Calculated properties

Formula  Symmetry  System  Functional  Density of states within about 0.4 eV of the Fermi level [states/eV per atom]
tetragonal W2Al5  #127  -  mBEEF  0.423
rhombohedral SrMg2Rh  #160  Cd_Mg defect (site 1 of 2), 1 in 16  DFT (PBEsol)  0.493